Calculated properties

the study of a molecule's splitting in DFT (r2SCAN, on a path from the gas that only a learned potential relaxed) gives the (2 2 1) surface of Ti8C3N2 (C2/m, #12) (remark: on (221)) a ΔE‡_diss from H2O(g) (r²SCAN) of 0.00 eV.
r2SCAN+U+rVV10 gives NiSnCl6 (P-31c) an E_f of -1.11 eV/atom.
When LiZnSb (P63mc) is measured, the density is 5.222 g/cm³ (GaGeLi type). r²SCAN gives hexagonal LiZnSb a density of 5.31 g cm⁻³, a decomposition energy (negative if stable) of -45 meV atom⁻¹ and a cohesive energy per atom of 2.32 eV/atom.
HSE06 gives PbSb2O6-type SrSb2O6 (P-31m, #162) a computed smallest direct band-gap energy E_g,dir of 5.13 eV and a density of 5.43 g cm⁻³.